| formula | symmetry | case | theory | remark | result |
|---|---|---|---|---|---|
| W4Sn3MoS16 | No. 187 | - | PBE+D3(BJ) | - | volume 19.2 Å³ per atom |
| CaCo2Ge2 | I4/mmm | (101) surface, 3.7 Å film | optB86b-vdW | doubtful: it includes the strain energy of another functional's geometry | surface energy 1.64 J/m² |
| Mo2Te3S | No. 8 | 2D slab, layer count 2 | DFT (LDA) | doubtful | ionization potential 4.61 eV |
| spinel CdAl2O4 | Fd-3m | Zn substituting for Cd, 1 in 8 | DFT (LDA) | doubtful: it includes the strain energy of another functional's geometry | substitution energy -1.33 eV |
| TiFe3N | Pm-3m | - | DFT (LDA) | - | net moment 0.10 μB per atom |
| palladium thiophosphate | No. 164 | 2D slab, layer count 2 | DFT (LDA) | - | mean electron mass 2.09 electron masses |
| PTaC2 | No. 160 | (11-20) surface plane, 15.2 Å thin film | DFT-PBEsol | - | work function 3.71 eV |
| Fe2Ni | No. 139 | (110) surface plane, 8.6 Å thin film | DFT-PBEsol | - | work function 4.56 eV |
| GeSiO4 | No. 5 | (001) surface plane, 19.0 Å thin film | DFT-PBEsol | - | ionization potential 8.28 eV |
| monoclinic indium(II) selenide | - | 2D slab, layer count 3 | rev-vdW-DF2 | - | cleavage energy 0.42 J/m² |
| hexagonal copper(II) sulphide | - | - | MS2 | - | density of states within about 0.4 eV of the Fermi level 0.339 states/eV per atom |
| ZrTi2N3 | No. 139 | neutral missing Zr atom, vs. pure elements, 30 atoms/cell | AM05 | doubtful: it includes the strain energy of another functional's geometry | defect formation energy 3.88 eV |
| Mo2SSe3 | No. 156 | Sb atom occupying a Se lattice site (site 2 of 3), 1 of 12 replaced | MACE-MPA-0 (machine-learned potential) | doubtful: it includes the strain energy of another functional's geometry | substitution energy 1.77 eV |
| RuPdSi4 | No. 166 | - | DFT-PBE | - | energy of formation -0.27 eV per atom |
| WC-type vanadium(III) nitride | No. 187 | (11-20) surface plane, 5.4 Å thin film | DFT (LDA) | - | surface energy 3.96 J/m² |
| Ni12AlGaSi2 | No. 139 | - | PET-OMat-S (machine-learned potential) | - | volume 11.0 Å³ per atom |
| wurtzite aluminium antimonide | - | Ge atom occupying an Al lattice site, 12.5% Ge-doped | DFT-PBE | - | lattice constant a 4.416 Å; lattice constant c 7.224 Å; mean distance from the doped site to its 4 nearest neighbours 2.766 Å; change in volume per atom 0.804 % |
| Na4HgP2 | R-3m | Se substituting for P, 1 in 8 | DFT-r2SCAN | - | theoretical widest gap near the Fermi level 1.112 eV; theoretical gap between filled and empty levels 0.000 eV |
| Ca3GeS | No. 62 | - | DFT (LDA) | doubtful: it includes the strain energy of another functional's geometry | energy of formation -1.26 eV per atom |
| In2TeSe | R3m | sheet, 3 layers | r²SCAN+D3(BJ) | doubtful | ionization potential 5.02 eV |
| PtRuPd2Ni2Si3 | Amm2 | - | DFT-PBEsol | - | mean distance from Ru to its 11 nearest neighbours 2.665 Å |
| Pb3SSeTe | P3m1 | - | DFT-PBE | doubtful | hole mass (harmonic mean over directions) 0.138 m_e |
| TaNbN | No. 129 | - | DFT-r2SCAN | doubtful: it includes the strain energy of another functional's geometry | energy of formation -0.81 eV per atom |
| GaAl4As5 | No. 44 | (100) surface plane, 8.0 Å thin film | DFT-PBE | - | ionization potential 5.32 eV |